DFT results

## CuMgVO4 (Cmcm)
r2SCAN results
calculated minimum direct band gap: 1.54 eV